Computed values

compound & symmetry & case & theory & remark & result \\
\hline
Ta5Mo4 & I4/mmm & - & r2SCAN-L & - & calculated band gap 0.0 eV \\
CoNiPt$_{2}$ & P4/mmm, tetragonal & (110) facet, 3.8 Å film & DFT-r2SCAN & - & net magnetic moment 1.0 μB/atom \\
Cu$_{4}$Pt$_{5}$W & P4/mmm, tetragonal & (110) facet, 7.8 Å film & BEEF-vdW & - & work function 5.3 eV \\
ordered AlP$_{0.6}$Sb$_{0.4}$ & Imm2, orthorhombic & neutral phosphorus-site vacancy (V$_{\mathrm{P}}$) (site 1 of 2), 50-atom cell, from the pure elements & AM05 & doubtful: it includes the strain energy of another functional's geometry & formation energy 3.4 eV \\